Simulation summary

orthorhombic Eu2ThH8 in Immm / DFT (r2SCAN) / electron effective mass along [100]: 1.2 m₀ / electron effective mass along the b axis: 2.4 m₀ / electron m* (∥ c): 14 m₀